When ordered KLiMg₀.₅Zn₀.₅Te₂ [Cm] is calculated with DFT (r2SCAN), the average volume per atom is 30.5 Å3/atom.
We ran DFT (PBEsol) on Co2 Mg1 Sc1 Y1 [I4̄m2] and found that its heat of formation is -0.07 eV per atom.
We ran DFT (r2SCAN) on Hf2C [P-3m1] and found that its mean density of states in a window of roughly ±0.2 eV centred on E_F is 0.618 states/eV per atom and its avg. Fermi velocity v_F is 3.662 10⁵ m/s.
When Mo3 N1 [P6₃22] is calculated with DFT (PBEsol), the mean density of states in a window of roughly ±0.2 eV centred on E_F is 0.676 states/eV per atom.
When In1 S1 [Pnnm] ((010) in-plane biaxial strain of -3%) is calculated with DFT (PBEsol) (remark: doubtful: it relaxed to a cell whose proportions differ from the given one's by over 8%), the ε_s is 22.2.
When B2 Ir1 N2 Ni1 Y2 [P4̄m2] is calculated with TPSS, the heat of formation is -1.21 eV per atom.
We ran DFT (PBEsol) on Bi1 Br3 Cl3 Hg1 Rb1 [P1] and found that its polycrystalline shear wave velocity is 0.916 km/s and its θ_D from the mean sound velocity is 92.76 K.
When Cs2NaIrCl6 [Fm-3m] (+1.6% uniaxial strain along [110], other dimensions held) is calculated with r2SCANh, the calculated minimum vertical band gap is 2.814 eV.
When ZrTiNSe [P-6m2] is calculated with hybrid DFT (HSE06), the mean density of states in a window of roughly ±0.2 eV centred on E_F is 0.338 states/eV per atom.
When Ag2 K2 S4 Th1 [C2/m] ([100] axis strained uniaxially by -0.8%) is calculated with hybrid DFT (HSE06), the calculated minimum vertical band gap is 2.451 eV, the energy relative to the unstrained structure is 0.364 meV/atom and the applied uniaxial stress (σ > 0 for tension) is -0.569 GPa.
When B1 Mg2 [P3̄m1] is calculated with DFT (LDA), the heat of formation is -0.06 eV per atom.
When Nb2 Pd1 [I4/mcm] ((001) in-plane biaxial strain of -1.6%) is calculated with DFT (PBEsol), the average volume per atom is 16.7 Å3/atom.
We ran DFT (PBEsol) on Sr2IrZn [R3m] and found that its heat of formation is -0.26 eV per atom.
We ran HISS on arsenopyrite-type FeAsTe ([010] axis strained uniaxially by -2%) (remark: without LO-TO splitting) and found that its ω_max(Γ) is 364 cm^-1.
When As1 B1 Ga1 N1 [P6̄m2] ((0001) in-plane biaxial strain of -1%) is calculated with r2SCAN+D3(BJ), the average volume per atom is 15.8 Å3/atom.
When Ge2 La1 N1 Ru2 [Fmmm] is calculated with r2SCAN+rVV10+SOC, the average volume per atom is 17.2 Å3/atom.
When As4 Co3 Rh1 [Pm] is calculated with PET-OMat-S (machine-learned potential), the polycrystalline shear wave velocity is 2.863 km/s and the θ_D from the mean sound velocity is 394.1 K.
When Ge1 Hf1 O4 [Pmn2₁] (at the lattice parameters of HfZrO₄) is calculated with DFT (PBEsol), the ε_s is 36.7.
We ran SCAN+rVV10 on As4 B2 Ga3 N1 [R3m] and found that its average volume per atom is 16.5 Å3/atom.
When Ir3 Rh1 Sr2 [R3̄m] is calculated with SG4, the heat of formation is -0.16 eV per atom.
We ran DFT (r2SCAN) on Mn3 N1 [P6̄m2] and found that its mean density of states in a window of roughly ±0.2 eV centred on E_F is 0.657 states/eV per atom and its avg. Fermi velocity v_F is 3.426 10⁵ m/s.
We ran HISS+SOC on Ba1 I1 O6 Rh1 [P312] (sheared by +4.5% between the [112̄0] and [0001] axes) and found that its calculated minimum vertical band gap is 4.454 eV.
We ran DFT (PBEsol) on cinnabar CdTe [P3₁21] ((101̄0) in-plane biaxial strain of +1.2%) and found that its unit-cell edge length c is 10.39 Å, its ρ_calc is 6.504 g/cc, its mean nearest-neighbour distance is 2.842 Å, its shortest bond length from Cd to its first coordination sphere is 2.841 Å, its longest Cd–neighbour distance in the first coordination sphere is 2.857 Å and its strain component in the direction normal to (101̄0) is -1.280 %. In experiments on unstrained CdTe (F-43m), the density is 5.85 g/cm³ (300 K).
When Si1 Y5 [C2/m] is calculated with DFT (r2SCAN), the average volume per atom is 31.4 Å3/atom.
We ran DFT (PBEsol) on NaGaAs [C2/m] (+3.38% shear strain between [001] and [010]) (remark: doubtful: the gap is so narrow that the bands may be crossed or inverted) and found that its calculated minimum vertical band gap is 0.331 eV.
When Ru2 Sc1 Zr1 [I4/mmm] is calculated with PBEsol+DMFT, the highest long-lived on-site d-electron moment in the paramagnetic (PM) phase is 0.000 μB, the maximum equal-time d-shell moment is 1.444 μB and the quasiparticle mass enhancement is 1.064.
We ran DFT (r2SCAN) on ordered Hf₀.₅Ti₁.₅NbN₃ [P312] (at the lattice parameters of HfNb₂Mo₃N₆) and found that its electrical resistivity at 300 K is 37.4 μΩ·cm.
When As3 Cd1 Ge1 In2 Sb1 [Cm] ([010] axis strained uniaxially by -0.75%) is calculated with DFT (PBEsol), the average volume per atom is 28.0 Å3/atom.
When ordered Hg₀.₅Cd₀.₅S [Cm] (at the lattice parameters of HgZnS₂) is calculated with hybrid DFT (HSE06) (remark: doubtful: this method may have relaxed the cell to another structure than the given one), the calculated energy band gap is 1.40 eV.
When InPO4 [I-4] is calculated with DFT (r2SCAN), the elastic tensor component C33 is 24.03 GPa, the elastic tensor component C44 is 6.32 GPa, the Poisson's ratio (Hill) is 0.310, the polycrystalline longitudinal sound velocity is 2.855 km/s, the polycrystalline shear wave velocity is 1.499 km/s and the θ_D from the mean sound velocity is 192.9 K.
We ran r2SCAN+rVV10 on 1T-PdSe2 [P-3m1] and found that its mean density of states in a window of roughly ±0.4 eV centred on E_F is 0.373 states/eV per atom.
When Be1 S3 Zn2 [Imm2] is calculated with TASK (remark: doubtful), the average electron effective mass is 0.42 mₑ.